At the r2SCAN meta-GGA level, V4C3N (space group Pm-3m) shows a net magnetic moment μ of 0.0 μB/atom.
At the HSE06 hybrid DFT level, TlCaF3 (space group R3m) shows an E_f of -3.1 eV atom⁻¹.
At the DFT (PBE) level, Li2YSi2 (space group I4/mmm) shows an E_f of -0.5 eV atom⁻¹.
According to HSE06 hybrid DFT, Rb2PdI2Br4 (space group I4/mmm) has a computed bandgap energy of 1.1 eV.